Computed values

| compound | space group | case | functional | remark | result |
|---|---|---|---|---|---|
| ordered Hf₀.₅Ti₀.₅O₂ | P2₁/m | neutral Ti-site vacancy (V_{Ti}), 24-atom cell | r2SCAN | - | net spin magnetisation per cell 2 Bohr magnetons; largest local spin magnetic moment μ_spin 0.771 Bohr magnetons |
| In2SeS | P-6m2 | Zn substituting for In (next to 1 In and 3 Se), 1 in 16 | PBE+D3(BJ) | doubtful: the moment doesn't fit the electron count, so bands are partly filled on this k-mesh | net spin magnetisation per cell 0.555 Bohr magnetons; largest local spin magnetic moment μ_spin 0.022 Bohr magnetons |
| gamma-lithium aluminium oxide | - | N atom occupying an O lattice site (N_{O}), 6.25% N | PBE | - | net spin magnetisation per cell 1 Bohr magnetons; largest local spin magnetic moment μ_spin 0.558 Bohr magnetons |
| LaAgO₂ | R-3m | neutral interstitial O (Oᵢ), 28-atom cell | PBE | - | net spin magnetisation per cell 2 Bohr magnetons; largest local spin magnetic moment μ_spin 0.645 Bohr magnetons |
| cobalt monoaluminide | R-3m | neutral Al-site vacancy (V_{Al}), 32-atom cell | PBEsol | doubtful | net spin magnetisation per cell 10.3 Bohr magnetons |
| Sc₂O₂Se | I4/mmm | neutral Sc-site vacancy (V_{Sc}), 45-atom cell | PBE | doubtful | net spin magnetisation per cell 0.138 Bohr magnetons; largest local spin magnetic moment μ_spin 0.025 Bohr magnetons |
| YSc₃AlN₅ | R3m | C atom occupying a N lattice site (C_{N}) (site 1 of 5), 1 in 15 | PBE | doubtful: the moment doesn't fit the electron count, so bands are partly filled on this k-mesh | net spin magnetisation per cell 0.688 Bohr magnetons; largest local spin magnetic moment μ_spin 0.255 Bohr magnetons |
| Li3Sb | Fm-3m | neutral Sb vacancy, 64-atom cell | PBE | doubtful | net spin magnetisation per cell 0.248 Bohr magnetons; largest local spin magnetic moment μ_spin 0.021 Bohr magnetons |
| hexagonal close-packed elemental ruthenium | - | Co substitutional (Co_{Ru}), 4.17% Co | LDA | - | net spin magnetisation per cell 0.004 Bohr magnetons; largest local spin magnetic moment μ_spin 0.003 Bohr magnetons |
| Zr3SiO8 | Cmmm | Sb substituting for Zr (site 2 of 2), 1 in 6 | optB88-vdW | doubtful | net spin magnetisation per cell 0.333 Bohr magnetons; largest local spin magnetic moment μ_spin 0.080 Bohr magnetons |
| TiSnS₂Se₂ | P3m1 | Cl atom occupying a S lattice site (Cl_{S}) (next to 3 Sn), 1 in 8 | rev-vdW-DF2 | doubtful | net spin magnetisation per cell 0.328 Bohr magnetons; largest local spin magnetic moment μ_spin 0.074 Bohr magnetons |
| BST 50/50 | R3m | P atom occupying an O lattice site (P_{O}) (5-fold site), 1 in 18 | PBEsol+U | doubtful | net spin magnetisation per cell 0.200 Bohr magnetons; largest local spin magnetic moment μ_spin 0.065 Bohr magnetons |
| ordered AlTe₀.₅Se₀.₅ | P6₃mc | P atom occupying a Se lattice site (P_{Se}), 1 in 8 | rev-vdW-DF2 | doubtful: the moment doesn't fit the electron count, so bands are partly filled on this k-mesh | net spin magnetisation per cell 0.556 Bohr magnetons; largest local spin magnetic moment μ_spin 0.056 Bohr magnetons |
| MgGeBr₆ | - | Fe atom occupying a Ge lattice site (Fe_{Ge}) in a sheet, 1 in 4 | revPBE | - | net spin magnetisation per cell 4 Bohr magnetons; largest local spin magnetic moment μ_spin 3.417 Bohr magnetons |
| sodium rhenate(VII) | C2/c | neutral Na-site vacancy (V_{Na}), 24-atom cell | LAK | - | net spin magnetisation per cell 1 Bohr magnetons; largest local spin magnetic moment μ_spin 0.099 Bohr magnetons |
| Ga₅Al₂P₂As₅ | Cm | neutral Ga-site vacancy (V_{Ga}) (site 5 of 5), 42-atom cell | PBE | doubtful: the moment doesn't fit the electron count, so bands are partly filled on this k-mesh | net spin magnetisation per cell 1.222 Bohr magnetons; largest local spin magnetic moment μ_spin 0.165 Bohr magnetons |